{"compound": "Cd2Hg3S3Se2", "space_group": "Imm2", "system": "+2.4% biaxial strain in the (001) plane", "method": "DFT-PBEsol", "energy relative to the unstrained cell [meV/atom]": 3.842, "mean in-plane stress, positive in tension [GPa]": 0.970}
{"compound": "wurtzite-kesterite Ag2ZnSnS4", "system": "+1.5% biaxial strain in the (001) plane, other dimensions held", "method": "N12", "energy relative to the unstrained cell [meV/atom]": 3.456, "mean in-plane stress, positive in tension [GPa]": 1.899}
{"compound": "rhombohedral Nb2V3Al", "space_group": "#166", "system": "-1.2% biaxial strain in the (11-20) plane", "method": "PET-OMAD-S (machine-learned potential)", "energy relative to the unstrained cell [meV/atom]": 2.918, "mean in-plane stress, positive in tension [GPa]": -2.707}
{"compound": "orthorhombic Al4NAs3", "space_group": "#38", "system": "+1% biaxial strain in the (010) plane", "method": "DFT-PBEsol", "energy relative to the unstrained cell [meV/atom]": 1.718, "mean in-plane stress, positive in tension [GPa]": 1.430}
{"compound": "gamma-Ge3N4", "system": "-2% uniaxial strain along [001]", "method": "DFT-r2SCAN", "energy relative to the unstrained cell [meV/atom]": 3.838, "uniaxial stress, positive in tension [GPa]": -6.187}
{"compound": "BeHg2Zn2Se5", "space_group": "I-4m2", "system": "+2.4% uniaxial strain along [100]", "method": "DFT-PBEsol", "energy relative to the unstrained cell [meV/atom]": 2.639, "uniaxial stress, positive in tension [GPa]": 1.494}
{"compound": "hexagonal CsPbCO3F", "space_group": "#187", "system": "+1% biaxial strain in the (0001) plane", "method": "PET-OMat-S (machine-learned potential)", "energy relative to the unstrained cell [meV/atom]": 0.963, "mean in-plane stress, positive in tension [GPa]": 0.803}
{"compound": "r-BN", "system": "-0.75% biaxial strain in the (0001) plane", "method": "r2SCAN+rVV10", "energy relative to the unstrained cell [meV/atom]": 3.753, "mean in-plane stress, positive in tension [GPa]": -8.876}
{"compound": "monoclinic NbAs2", "space_group": "#12", "system": "+3% biaxial strain in the (100) plane, other dimensions held", "method": "HISS+SOC", "energy relative to the unstrained cell [meV/atom]": 32.48, "mean in-plane stress, positive in tension [GPa]": 9.093}
{"compound": "SiS2", "space_group": "Pna21", "system": "-0.75% biaxial strain in the (001) plane", "method": "PET-OMAD-S (machine-learned potential)", "energy relative to the unstrained cell [meV/atom]": 0.474, "mean in-plane stress, positive in tension [GPa]": -0.473}
{"compound": "tetragonal BaTeSe2", "space_group": "#99", "system": "-1% biaxial strain in the (001) plane", "method": "LAK", "energy relative to the unstrained cell [meV/atom]": 2.825, "mean in-plane stress, positive in tension [GPa]": -1.408}
{"compound": "monoclinic KHS", "space_group": "#11", "system": "+2.4% biaxial strain in the (001) plane", "method": "DFT-PBEsol", "energy relative to the unstrained cell [meV/atom]": 2.867, "mean in-plane stress, positive in tension [GPa]": 0.800}